Calculated properties

## CuBSeS (space group Cc)
r2SCAN results
magnetization M: 0.00 μB/atom

## Ni4As5 (space group P-6m2)
r2SCAN results
magnetization M: 0.00 μB/atom

## rhombohedral Ti<sub>2</sub>CP<sub>2</sub> (space group R-3m)
r2SCAN results
magnetization M: 0.00 μB/atom

## orthorhombic ThIrZn intermetallic (space group Pnma)
r2SCAN results
magnetization M: 0.00 μB/atom